DFT results

NbP (niobium monophosphide) (P-6m2), (10-11) surface plane; DFT (r2SCAN) (remark: on the Nb side of (10−11), next to Nb); DFT-r2SCAN reaction barrier for CH4 dissociation from the adsorbed molecular precursor: 0.65 eV; dissociative adsorption barrier of gas-phase CH4 (r2SCAN): 0.46 eV; r2SCAN dissociative adsorption energy of CH4 (adjacent fragments): -1.23 eV; transition-state energy ETS for dissociative adsorption of CH4 (r²SCAN): 0.46 eV
Ta2MoIr (Fm-3m), (110) surface; DFT (r2SCAN) (remark: on (110), next to Ta); DFT-r2SCAN reaction barrier for CH4 dissociation from the adsorbed molecular precursor: 0.64 eV; dissociative adsorption barrier of gas-phase CH4 (r2SCAN): 0.507 eV; transition-state energy ETS for dissociative adsorption of CH4 (r²SCAN): 0.51 eV
Ga4Nb5 (P63/mcm), (10-10) surface plane; DFT (r2SCAN) (remark: on the Nb side of (10−10), next to Nb); DFT-r2SCAN reaction barrier for CH4 dissociation from the adsorbed molecular precursor: 0.43 eV; dissociative adsorption barrier of gas-phase CH4 (r2SCAN): 0.076 eV; r2SCAN dissociative adsorption energy of CH4 (adjacent fragments): -1.64 eV; transition-state energy ETS for dissociative adsorption of CH4 (r²SCAN): 0.08 eV